First-principles data

Compound, Symmetry, Case, Theory, Remark, Result
β-gallium oxide, -, "interstitial C atom, charge +3, spin 1/2, about Cs symmetry, nucleus: Ga with 6 O at 1.87 to 2.16 Å, 2.56 Å from the atom with the most spin", hybrid DFT (HSE06), "this charge is never the stable one; the sign means little, as η is near 1", ⁶⁹Ga quadrupole coupling constant 22.1 MHz; EFG asymmetry (Vxx − Vyy)/Vzz 0.90
wurtzite gallium nitride, No. 186, "vacancy on the Ga sublattice neighboring an interstitial F atom, charge +1, spin 3/2, about C3v symmetry, nucleus: Ga with 4 N at 1.92 to 1.94 Å, 1.92 Å from the atom with the most spin, mean of 6 alike", PBEsol on HSE06 geometries, a state with opposed spins is lower; the ground state is unsure, ⁶⁹Ga quadrupole coupling constant 9.21 MHz; integrated spin magnetization in the atom's Voronoi volume -0.002 electrons
monoclinic InGaZnO₄ (IGZO), No. 10, "vacancy on the Zn sublattice neighboring an interstitial H atom, Ga and Zn ordered in rows, charge 0, spin 1/2, about C1 symmetry, nucleus: Ga with 5 O at 1.87 to 2.11 Å, 1.89 Å from the atom with the most spin", r2SCAN on HSE06 geometries, this charge is never the stable one, ⁶⁹Ga quadrupole coupling constant -11.5 MHz; integrated spin magnetization in the atom's Voronoi volume -0.011 electrons